DFT results

r²SCAN+rVV10 predicts that a short-circuited SrNbO<sub>3</sub>(001)/wurtzite AlN(0001)/SrNbO<sub>3</sub>(001) capacitor with NbO<sub>2</sub>-terminated electrodes (8 cation planes thick, cubic perovskite SrNbO3 strained to fit the film, abrupt single-domain model, at the interface that the polarization points away from) (remark: not checked against measurements; the electrode is strained by up to 5.7%; an electrode reconstructed) has an interface distance d from the film's terminal cations to the electrode's first atomic layer of 2.89 Å, a buckling Δz of the first electrode plane of 0.81 Å, an areal charge density σ of the nearer electrode half from Bader analysis of 4.06 e/nm², an avg. Bader charge, outermost film N of -2.18 e and a height of the film's outermost N atom relative to its last cation plane of 0.73 Å.
r²SCAN+rVV10 gives a shorted capacitor of polar (Pca21) Hf0.5Zr0.5O2 (001) between Ti-ended TiN(111) electrodes (8 cation planes thick, ordered alloy, rock-salt TiN strained to fit the film, abrupt single-domain model, polarization counted from cubic fluorite, with 1/2 F added for each outermost cation at its top interface, polarized toward the top interface, at the interface that the polarization points away from) (remark: not checked against measurements) an interface distance d from the film's terminal cations to the electrode's first atomic layer of 2.78 Å, a buckling Δz of the first electrode plane of 0.17 Å, an areal charge density σ of the nearer electrode half from Bader analysis of 6.14 e/nm², an avg. Bader charge, outermost film O of -1.40 e and a height of the film's outermost O atom relative to its last cation plane of 1.67 Å.
r²SCAN+rVV10 gives a w-GaN(0001) parallel-plate capacitor (RuAl(110) plates, shorted, V = 0) (8 cation planes thick, CsCl-type RuAl strained to fit the film, abrupt single-domain model, at the interface that the polarization points toward) (remark: not checked against measurements; the electrode is strained by up to 7.6%; the film reconstructed here) an interface distance d from the film's terminal cations to the electrode's first atomic layer of 2.44 Å, a buckling Δz of the first electrode plane of 0.37 Å, an areal charge density σ of the nearer electrode half from Bader analysis of -0.85 e/nm², an avg. Bader charge, outermost film N of -1.56 e and a height of the film's outermost N atom relative to its last cation plane of -0.68 Å.
r²SCAN+rVV10 predicts that a shorted capacitor of tetragonal (P4mm) PbTiO3 (001) between Ir(001) electrodes (17 cation planes thick, ending in TiO2, fcc Ir strained to fit the film, abrupt single-domain model, at the interface that the polarization points away from) (remark: not checked against measurements) has an interface distance d from the film's terminal cations to the electrode's first atomic layer of 2.27 Å, a buckling Δz of the first electrode plane of 0.00 Å, an areal charge density σ of the nearer electrode half from Bader analysis of 1.77 e/nm², an avg. Bader charge, outermost film O of -1.11 e and a height of the film's outermost O atom relative to its last cation plane of 0.23 Å.
r²SCAN+rVV10 gives a shorted metal-ferroelectric-metal structure of Pca2_1 Hf<sub>0.5</sub>Zr<sub>0.5</sub>O<sub>2</sub>(111) with Ru(0001) as top and bottom electrodes (6 cation planes thick, ordered alloy, hcp Ru strained to fit the film, abrupt single-domain model, polarization counted from cubic fluorite, with 1/2 O added and 1/2 H added for each outermost cation at its top interface, polarized toward the top interface, at the interface that the polarization points away from) (remark: not checked against measurements; the film became distorted at an interface) an interface distance d from the film's terminal cations to the electrode's first atomic layer of 2.91 Å, a buckling Δz of the first electrode plane of 0.15 Å, an areal charge density σ of the nearer electrode half from Bader analysis of 1.58 e/nm², an avg. Bader charge, outermost film O of -1.24 e and a height of the film's outermost O atom relative to its last cation plane of 1.01 Å.
r²SCAN+rVV10 predicts that an MFM capacitor at 0 V (ferroelectric: tetragonal P4mm PbTiO<sub>3</sub> (001), both electrodes: Pt (001)) (13 cation planes thick, ending in TiO2, fcc Pt strained to fit the film, abrupt single-domain model, at the interface that the polarization points away from) (remark: not checked against measurements) has an interface distance d from the film's terminal cations to the electrode's first atomic layer of 2.34 Å, a buckling Δz of the first electrode plane of 0.00 Å, an areal charge density σ of the nearer electrode half from Bader analysis of 1.49 e/nm², an avg. Bader charge, outermost film O of -1.10 e and a height of the film's outermost O atom relative to its last cation plane of 0.26 Å.
r²SCAN+rVV10 gives a short-circuited Mo(110)/Hf<sub>0.5</sub>Zr<sub>0.5</sub>O<sub>2</sub>(100)/Mo(110) capacitor with a tetragonal (P42/nmc) film (8 cation planes thick, ordered alloy, clamped to the polar phase's lattice, pseudocubic indices, fourfold axis in the plane along the polar phase's long axis, bcc Mo strained to fit the film, abrupt single-domain model, at the narrower of its two interfaces) (remark: not checked against measurements) an interface distance d from the film's terminal cations to the electrode's first atomic layer of 2.68 Å, a buckling Δz of the first electrode plane of 0.30 Å, an areal charge density σ of the nearer electrode half from Bader analysis of 1.86 e/nm², an avg. Bader charge, outermost film O of -1.26 e and a height of the film's outermost O atom relative to its last cation plane of 1.17 Å.
r²SCAN+rVV10 predicts that a shorted capacitor of polar (Pca21) ZrO2 (111) between Pt(111) electrodes (6 cation planes thick, fcc Pt strained to fit the film, abrupt single-domain model, polarization counted from cubic fluorite, at the interface that the polarization points toward) (remark: not checked against measurements) has an interface distance d from the film's terminal cations to the electrode's first atomic layer of 2.75 Å, a buckling Δz of the first electrode plane of 0.31 Å, an areal charge density σ of the nearer electrode half from Bader analysis of -1.60 e/nm², an avg. Bader charge, outermost film O of -1.23 e and a height of the film's outermost O atom relative to its last cation plane of 0.82 Å.
r²SCAN+rVV10 gives a SrRuO<sub>3</sub>/t-PbTiO<sub>3</sub> (P4mm)/SrRuO<sub>3</sub> (001) junction with SrO-terminated electrodes at zero bias (short circuit) (17 cation planes thick, ending in TiO2, cubic perovskite SrRuO3 strained to fit the film, abrupt single-domain model, with Al in place of all the outermost cations at its top interface, polarized toward the top interface, at the interface that the polarization points toward) (remark: not checked against measurements) an interface distance d from the film's terminal cations to the electrode's first atomic layer of 1.85 Å, a buckling Δz of the first electrode plane of 0.06 Å, an areal charge density σ of the nearer electrode half from Bader analysis of 1.24 e/nm², an avg. Bader charge, outermost film O of -1.53 e and a height of the film's outermost O atom relative to its last cation plane of -0.04 Å.
r²SCAN+rVV10 predicts that a wurtzite-phase AlN (0001) layer between two grounded Ti-terminated TiN (111) contacts (16 cation planes thick, rock-salt TiN strained to fit the film, abrupt single-domain model, at the interface that the polarization points toward) (remark: not checked against measurements; the film reconstructed here) has an interface distance d from the film's terminal cations to the electrode's first atomic layer of 2.26 Å, a buckling Δz of the first electrode plane of 0.00 Å, an areal charge density σ of the nearer electrode half from Bader analysis of 4.59 e/nm², an avg. Bader charge, outermost film N of -2.41 e and a height of the film's outermost N atom relative to its last cation plane of -0.63 Å.
r²SCAN+rVV10 gives a shorted capacitor of wurtzite Al0.67Sc0.33N (0001) on Ti-ended TiN(111) and under Al(111) (8 cation planes thick, ordered alloy with zigzag chains of the rarer cation, rock-salt TiN and fcc Al strained to fit the film, abrupt single-domain model, polarized toward the top interface, at the interface that the polarization points away from) (remark: not checked against measurements; the bottom electrode is strained by up to 5.6%) an interface distance d from the film's terminal cations to the electrode's first atomic layer of 2.46 Å, a buckling Δz of the first electrode plane of 0.09 Å, an areal charge density σ of the nearer electrode half from Bader analysis of 5.76 e/nm², an avg. Bader charge, outermost film N of -2.18 e and a height of the film's outermost N atom relative to its last cation plane of 0.85 Å.
r²SCAN+rVV10 gives a shorted MIM capacitor with a wurtzite AlN(0001) dielectric and W(110) electrodes (12 cation planes thick, bcc W strained to fit the film, abrupt single-domain model, at the interface that the polarization points toward) (remark: not checked against measurements) an interface distance d from the film's terminal cations to the electrode's first atomic layer of 2.59 Å, a buckling Δz of the first electrode plane of 0.10 Å, an areal charge density σ of the nearer electrode half from Bader analysis of -4.54 e/nm², an avg. Bader charge, outermost film N of -2.39 e and a height of the film's outermost N atom relative to its last cation plane of -0.60 Å.